Calculated properties

According to DFT (PBE), lead zirconium oxide (space group Amm2) has a longest Zr bond length in the first coordination shell of 2.244 Å.